Task: estimate the GGA-PBEsol result for rock-salt HfC (space group Fm-3m).
Answer: Hill-averaged Poisson ratio 0.197, longitudinal wave velocity of the polycrystalline aggregate 6.317 km/s, transverse sound velocity v_t of the polycrystalline aggregate 3.881 km/s and elastic Debye temperature θ_D 552.2 K
When it is measured, the Poisson's ratio is 0.166 (ceramic) and the Debye temperature is 461 K (NaCl type, 298 K, diffraction, X-ray Debye-Waller factors).

Task: estimate the rev-vdW-DF2 result for tin(IV) iodide (space group P-43m, no. 215).
Answer: Hill-averaged Poisson ratio 0.231